[PBE+D3(BJ)] WNbN₂I₂ in Cm, #8: density of states within about 0.2 eV of the Fermi energy = 0.322 states/eV per atom
[PET-OMat-S (machine-learned potential)] zinc-blende AlP in F-43m, neutral H interstitial, 54-atom cell, P-rich: defect formation energy = 1.2 eV